| compound | case | theory | remark | E_f of the substitutional defect relative to bulk Sb and bulk Ta [eV] |
|---|---|---|---|---|
| substitutional Sb on the Ta site in amorphous Ta75Si25 | site-averaged | r2SCAN | not checked against measurements; a learned potential made the glass | 1.45 |